Computed values

Formula, Symmetry, Case, Theory, Remark, Result
gaseous AuMe(PH3), -, name: methyl(phosphine)gold, ωB97M-V without VV10//ωB97X-D3(BJ), not checked against measurements, average static electronic dipole polarizability 11.5 Å3
HfZrO4, Pc, "vacancy of O next to a vacancy of O, an ordered alloy, in its lowest form at each charge", HSE06, the supercell may bias an open shell's anisotropy; not checked against measurements, "formation energy change ΔE_form at the VBM for defect charge +1 and a -1.5% hydrostatic change in cell volume -70 meV; formation energy change ΔE_form at the VBM for defect charge +1 and a +1.5% hydrostatic change in cell volume 54 meV; E_form(ε_biax = -2%) − E_form(ε_biax = 0), (001) plane, q = +1, EF = EV -157 meV; formation energy relative to the unstrained crystal at -1% strain under [100] uniaxial stress, charge +1, Fermi energy at the valence band edge -2 meV; formation energy relative to the unstrained crystal at +1% strain under [100] uniaxial stress, charge +1, Fermi energy at the valence band edge -5 meV"
gaseous C2H5Cl, -, name: chloroethane, binary-encounter-Bethe (BEB) theory on Hartree-Fock orbitals with an ωB97M-V threshold, not checked against measurements, electron impact energy at maximum σ_ion 72 eV
"SiH2N(CH3)2(ads) → SiHN(CH3)2(ads) + H(ads) on NiSi(010) (Ni/Si termination, b < a < c)", -, -, harmonic transition-state theory on r2SCAN+rVV10//rev-vdW-DF2, the same calculation in rev-vdW-DF2 missed its lab check on barriers, "log10 k_fwd (s⁻¹) at 200 °C 12.1; log10 k_fwd (s⁻¹) at 300 °C 12.3; log10 k_fwd (s⁻¹) at 400 °C 12.5; log10 of the reverse rate coefficient in s⁻¹ per surface site at 300 °C, for unit coverages of the reacting species 7.5"
OH⁻-mediated Si–Ge bond scission in the SiGe model cluster SiH(GeH3)F-GeH3 in water, -, "associative pathway, 3 additional explicit waters, etchant concentration 1 mol/L", LC-ωPBE-D3(BJ)/SMD//B3LYP-D4, "this method missed its lab check; the change with temperature is unreliable; rough, as its top isn't a saddle; ωB97M-V's barriers for Ge and SiGe are far above those from measured etch rates", log10(k_Eyring/s⁻¹) per bond at 80 °C with 1 mol/L etchant 5.3
"β-Si3N4(0001) with 6.0 OH and 6.0 NH per nm², carrying the product of O-H* + MoO2Br2 → O-MoO2Br* + HBr", -, "reaction MoO2Br* + H2 → MoHO2* + HBr, in-plane cell area 1.50 nm², pressure of the gas 10 Pa", transition-state theory on optB88-vdW//r2SCAN+rVV10, not checked against measurements; the reference surface relaxed to a lower form; the slab has a lower form, "base-10 logarithm of the per-site net rate in s⁻¹ at 150 °C, assuming no competing reactions -14.9; base-10 logarithm of the per-site net rate in s⁻¹ at 250 °C, assuming no competing reactions -11.7; base-10 logarithm of the per-site net rate in s⁻¹ at 350 °C, assuming no competing reactions -9.5; base-10 logarithm of the per-site net rate in s⁻¹ at 450 °C, assuming no competing reactions -7.9"
TaCl + O⁻ channel of DEA to gaseous TaOCl, -, -, CCSD(T)//ωB97X-D3(BJ), not checked against measurements; a ground state's spin is unsure; lacks the spin-orbit correction, thermochemical threshold at 0 K 6.82 eV
wurtzite AlN, P63mc, "Si on N's site, charge +1, spin 1, about Cs symmetry, nucleus: N with 4 Al at 1.86 to 1.89 Å, 3.05 Å from the atom with the most spin", HSE06, "the sign means little, as η is near 1", ¹⁴N nuclear quadrupole coupling constant 0.44 MHz; quadrupolar asymmetry parameter ηQ 0.90